DFT results

With transition-state theory on PBE0-D3(BJ), we obtain for the gas-phase reaction AsCl3 + H2O → AsCl2(OH) + HCl (remark: not checked against measurements; the barrier from the reactants' complex may be much higher) a lg(k′/s⁻¹) at 200 °C and 100 Pa coreactant partial pressure, pseudo-first-order of -3.8, a lg(k′/s⁻¹) at 300 °C and 100 Pa coreactant partial pressure, pseudo-first-order of -2.6 and a lg(k′/s⁻¹) at 400 °C and 100 Pa coreactant partial pressure, pseudo-first-order of -1.9.

With transition-state theory on ωB97M(2)//PBE0-D3(BJ), we obtain for the gas-phase reaction PF3 + NH3 → PF2(NH2) + HF (remark: not checked against measurements; the barrier from the reactants' complex may be much higher) a lg(k′/s⁻¹) at 200 °C and 100 Pa coreactant partial pressure, pseudo-first-order of -10.1, a lg(k′/s⁻¹) at 300 °C and 100 Pa coreactant partial pressure, pseudo-first-order of -7.8 and a lg(k′/s⁻¹) at 400 °C and 100 Pa coreactant partial pressure, pseudo-first-order of -6.2.

Calculations on the gas-phase reaction GeCl4 + H2S → GeCl3(SH) + HCl with transition-state theory on CCSD(T)//PBE0-D3(BJ) (remark: not checked against measurements; the barrier from the reactants' complex may be much higher) yield a lg(k′/s⁻¹) at 200 °C and 100 Pa coreactant partial pressure, pseudo-first-order of -12.6, a lg(k′/s⁻¹) at 300 °C and 100 Pa coreactant partial pressure, pseudo-first-order of -9.8 and a lg(k′/s⁻¹) at 400 °C and 100 Pa coreactant partial pressure, pseudo-first-order of -7.9.

With transition-state theory on ωB97M-V//PBE0-D3(BJ), we obtain for the gas-phase reaction CdMe2 + HF → CdMeF + CH4 (remark: not checked against measurements; the barrier from the reactants' complex may be much higher) a lg(k′/s⁻¹) at 200 °C and 100 Pa coreactant partial pressure, pseudo-first-order of 0.3, a lg(k′/s⁻¹) at 300 °C and 100 Pa coreactant partial pressure, pseudo-first-order of 1.0 and a lg(k′/s⁻¹) at 400 °C and 100 Pa coreactant partial pressure, pseudo-first-order of 1.5.

Calculations on the gas-phase reaction SnCl4 + H2S → SnCl3(SH) + HCl with transition-state theory on PBE0-D3(BJ) (remark: not checked against measurements; the barrier from the reactants' complex may be much higher) yield a lg(k′/s⁻¹) at 200 °C and 100 Pa coreactant partial pressure, pseudo-first-order of -3.2, a lg(k′/s⁻¹) at 300 °C and 100 Pa coreactant partial pressure, pseudo-first-order of -2.1 and a lg(k′/s⁻¹) at 400 °C and 100 Pa coreactant partial pressure, pseudo-first-order of -1.3.

Calculations on the gas-phase reaction SiH2(NEt2)2 + NH3 → SiH2(NH2)(NEt2) + HNEt2 with transition-state theory on CCSD(T)//PBE0-D3(BJ) (remark: not checked against measurements; the barrier from the reactants' complex may be much higher) yield a lg(k′/s⁻¹) at 200 °C and 100 Pa coreactant partial pressure, pseudo-first-order of -11.6, a lg(k′/s⁻¹) at 300 °C and 100 Pa coreactant partial pressure, pseudo-first-order of -9.3 and a lg(k′/s⁻¹) at 400 °C and 100 Pa coreactant partial pressure, pseudo-first-order of -7.6.

With transition-state theory on CCSD(T)//PBE0-D3(BJ), we obtain for the gas-phase reaction SnBr4 + H2S → SnBr3(SH) + HBr (remark: not checked against measurements; the barrier from the reactants' complex may be much higher) a lg(k′/s⁻¹) at 200 °C and 100 Pa coreactant partial pressure, pseudo-first-order of -7.2, a lg(k′/s⁻¹) at 300 °C and 100 Pa coreactant partial pressure, pseudo-first-order of -5.4 and a lg(k′/s⁻¹) at 400 °C and 100 Pa coreactant partial pressure, pseudo-first-order of -4.1.

Calculations on the gas-phase reaction In(iPr-fmd)3 + NH3 → In(NH2)(iPr-fmd)2 + HiPr-fmd (iPr-fmd: N,N'-diisopropylformamidinato) with transition-state theory on r²SCAN-D4//PBE0-D3(BJ) (remark: not checked against measurements; the saddle lies below the separated products; the barrier from the reactants' complex may be much higher) yield a lg(k′/s⁻¹) at 200 °C and 100 Pa coreactant partial pressure, pseudo-first-order of 2.8, a lg(k′/s⁻¹) at 300 °C and 100 Pa coreactant partial pressure, pseudo-first-order of 3.9 and a lg(k′/s⁻¹) at 400 °C and 100 Pa coreactant partial pressure, pseudo-first-order of 3.9.

With transition-state theory on r²SCAN-D4//PBE0-D3(BJ), we obtain for the gas-phase reaction ZnMe2 + H2O → ZnMe(OH) + CH4 (remark: not checked against measurements; the barrier from the reactants' complex may be much higher) a lg(k′/s⁻¹) at 200 °C and 100 Pa coreactant partial pressure, pseudo-first-order of -3.4, a lg(k′/s⁻¹) at 300 °C and 100 Pa coreactant partial pressure, pseudo-first-order of -2.1 and a lg(k′/s⁻¹) at 400 °C and 100 Pa coreactant partial pressure, pseudo-first-order of -1.2.

Calculations on the gas-phase reaction WBr4 + SiH4 → WHBr3 + SiH3Br with transition-state theory on r²SCAN-D4//PBE0-D3(BJ) (remark: not checked against measurements; oxidative addition wasn't searched) yield a lg(k′/s⁻¹) at 200 °C and 100 Pa coreactant partial pressure, pseudo-first-order of -4.7, a lg(k′/s⁻¹) at 300 °C and 100 Pa coreactant partial pressure, pseudo-first-order of -3.2 and a lg(k′/s⁻¹) at 400 °C and 100 Pa coreactant partial pressure, pseudo-first-order of -2.2.

With transition-state theory on ωB97M(2)//PBE0-D3(BJ), we obtain for the gas-phase reaction B(OMe)3 + HF → BF(OMe)2 + MeOH (remark: not checked against measurements; the barrier from the reactants' complex may be much higher) a lg(k′/s⁻¹) at 200 °C and 100 Pa coreactant partial pressure, pseudo-first-order of -5.2, a lg(k′/s⁻¹) at 300 °C and 100 Pa coreactant partial pressure, pseudo-first-order of -3.7 and a lg(k′/s⁻¹) at 400 °C and 100 Pa coreactant partial pressure, pseudo-first-order of -2.7.

With transition-state theory on PBE0-D3(BJ), we obtain for the gas-phase reaction GeF4 + NH3 → GeF3(NH2) + HF (remark: not checked against measurements; the barrier from the reactants' complex may be much higher) a lg(k′/s⁻¹) at 200 °C and 100 Pa coreactant partial pressure, pseudo-first-order of -0.5, a lg(k′/s⁻¹) at 300 °C and 100 Pa coreactant partial pressure, pseudo-first-order of 0.1 and a lg(k′/s⁻¹) at 400 °C and 100 Pa coreactant partial pressure, pseudo-first-order of 0.6.

With transition-state theory on PBE0-D3(BJ), we obtain for the gas-phase reaction ZnMe2 + NH3 → ZnMe(NH2) + CH4 (remark: not checked against measurements; the barrier from the reactants' complex may be much higher) a lg(k′/s⁻¹) at 200 °C and 100 Pa coreactant partial pressure, pseudo-first-order of -7.8, a lg(k′/s⁻¹) at 300 °C and 100 Pa coreactant partial pressure, pseudo-first-order of -5.7 and a lg(k′/s⁻¹) at 400 °C and 100 Pa coreactant partial pressure, pseudo-first-order of -4.3.

Calculations on the gas-phase reaction Y(MeCp)3 + NH3 → Y(MeCp)2(NH2) + MeCpH with transition-state theory on ωB97M(2)//PBE0-D3(BJ) (remark: not checked against measurements; the saddle lies below the separated products; the barrier from the reactants' complex may be much higher) yield a lg(k′/s⁻¹) at 200 °C and 100 Pa coreactant partial pressure, pseudo-first-order of -4.4, a lg(k′/s⁻¹) at 300 °C and 100 Pa coreactant partial pressure, pseudo-first-order of -3.1 and a lg(k′/s⁻¹) at 400 °C and 100 Pa coreactant partial pressure, pseudo-first-order of -2.2.

With transition-state theory on ωB97M(2)//PBE0-D3(BJ), we obtain for the gas-phase reaction Ta(OMe)5 + SiH4 → TaH(OMe)4 + SiH3(OMe) (remark: not checked against measurements; the saddle lies below the separated products) a lg(k′/s⁻¹) at 200 °C and 100 Pa coreactant partial pressure, pseudo-first-order of -1.7, a lg(k′/s⁻¹) at 300 °C and 100 Pa coreactant partial pressure, pseudo-first-order of -1.2 and a lg(k′/s⁻¹) at 400 °C and 100 Pa coreactant partial pressure, pseudo-first-order of -0.8.

Calculations on the gas-phase reaction MoOCl4 + H2O → MoOCl3(OH) + HCl with transition-state theory on r²SCAN-D4//PBE0-D3(BJ) (remark: not checked against measurements; the barrier from the reactants' complex may be much higher) yield a lg(k′/s⁻¹) at 200 °C and 100 Pa coreactant partial pressure, pseudo-first-order of 0.8, a lg(k′/s⁻¹) at 300 °C and 100 Pa coreactant partial pressure, pseudo-first-order of 1.2 and a lg(k′/s⁻¹) at 400 °C and 100 Pa coreactant partial pressure, pseudo-first-order of 1.4.

With transition-state theory on ωB97M(2)//ωB97M-V, we obtain for the gas-phase reaction CoCl2(tmeda) + H2 → CoHCl(tmeda) + HCl (tmeda: tetramethylethylenediamine) (remark: not checked against measurements; the saddle lies below the separated products; oxidative addition wasn't searched) a lg(k′/s⁻¹) at 200 °C and 100 Pa coreactant partial pressure, pseudo-first-order of -9.8, a lg(k′/s⁻¹) at 300 °C and 100 Pa coreactant partial pressure, pseudo-first-order of -7.4 and a lg(k′/s⁻¹) at 400 °C and 100 Pa coreactant partial pressure, pseudo-first-order of -5.7.

With transition-state theory on ωB97M(2)//PBE0-D3(BJ), we obtain for the gas-phase reaction ZrCp(NMe2)3 + NH3 → ZrCp(NH2)(NMe2)2 + HNMe2 (remark: not checked against measurements; the barrier from the reactants' complex may be much higher) a lg(k′/s⁻¹) at 200 °C and 100 Pa coreactant partial pressure, pseudo-first-order of -1.8, a lg(k′/s⁻¹) at 300 °C and 100 Pa coreactant partial pressure, pseudo-first-order of -1.1 and a lg(k′/s⁻¹) at 400 °C and 100 Pa coreactant partial pressure, pseudo-first-order of -0.7.

Calculations on the gas-phase reaction Mo(EtCp)2H2 + H2 → Mo(EtCp)H3 + EtCpH with transition-state theory on ωB97M-V//PBE0-D3(BJ) (remark: not checked against measurements; the saddle lies below the separated products; unsure, as CCSD(T) disagrees; a ground state's spin is unsure; the products need a change of spin; oxidative addition wasn't searched) yield a lg(k′/s⁻¹) at 200 °C and 100 Pa coreactant partial pressure, pseudo-first-order of -28.3, a lg(k′/s⁻¹) at 300 °C and 100 Pa coreactant partial pressure, pseudo-first-order of -22.7 and a lg(k′/s⁻¹) at 400 °C and 100 Pa coreactant partial pressure, pseudo-first-order of -18.7.

Calculations on the gas-phase reaction Nb(OMe)5 + NH3 → Nb(NH2)(OMe)4 + MeOH with transition-state theory on r²SCAN-D4//PBE0-D3(BJ) (remark: not checked against measurements; the saddle lies below the separated products; the barrier from the reactants' complex may be much higher) yield a lg(k′/s⁻¹) at 200 °C and 100 Pa coreactant partial pressure, pseudo-first-order of 0.7, a lg(k′/s⁻¹) at 300 °C and 100 Pa coreactant partial pressure, pseudo-first-order of 0.9 and a lg(k′/s⁻¹) at 400 °C and 100 Pa coreactant partial pressure, pseudo-first-order of 1.0.

Calculations on the gas-phase reaction VF4 + H2O → VF3(OH) + HF with transition-state theory on ωB97M(2)//PBE0-D3(BJ) (remark: not checked against measurements; the barrier from the reactants' complex may be much higher) yield a lg(k′/s⁻¹) at 200 °C and 100 Pa coreactant partial pressure, pseudo-first-order of -0.4, a lg(k′/s⁻¹) at 300 °C and 100 Pa coreactant partial pressure, pseudo-first-order of 0.2 and a lg(k′/s⁻¹) at 400 °C and 100 Pa coreactant partial pressure, pseudo-first-order of 0.5.

With transition-state theory on CCSD(T)//PBE0-D3(BJ), we obtain for the gas-phase reaction Sb(OMe)3 + NH3 → Sb(NH2)(OMe)2 + MeOH (remark: not checked against measurements; the barrier from the reactants' complex may be much higher) a lg(k′/s⁻¹) at 200 °C and 100 Pa coreactant partial pressure, pseudo-first-order of -4.5, a lg(k′/s⁻¹) at 300 °C and 100 Pa coreactant partial pressure, pseudo-first-order of -3.3 and a lg(k′/s⁻¹) at 400 °C and 100 Pa coreactant partial pressure, pseudo-first-order of -2.5.

With transition-state theory on r²SCAN-D4//PBE0-D3(BJ), we obtain for the gas-phase reaction SiMe3Cl + HF → SiMe2FCl + CH4 (remark: not checked against measurements; the barrier from the reactants' complex may be much higher) a lg(k′/s⁻¹) at 200 °C and 100 Pa coreactant partial pressure, pseudo-first-order of -10.4, a lg(k′/s⁻¹) at 300 °C and 100 Pa coreactant partial pressure, pseudo-first-order of -8.1 and a lg(k′/s⁻¹) at 400 °C and 100 Pa coreactant partial pressure, pseudo-first-order of -6.5.

With transition-state theory on CCSD(T)//PBE0-D3(BJ), we obtain for the gas-phase reaction WBr5 + NH3 → WBr4(NH2) + HBr (remark: not checked against measurements; spin-orbit coupling is treated only roughly; the barrier from the reactants' complex may be much higher) a lg(k′/s⁻¹) at 200 °C and 100 Pa coreactant partial pressure, pseudo-first-order of -0.9, a lg(k′/s⁻¹) at 300 °C and 100 Pa coreactant partial pressure, pseudo-first-order of -0.3 and a lg(k′/s⁻¹) at 400 °C and 100 Pa coreactant partial pressure, pseudo-first-order of 0.1.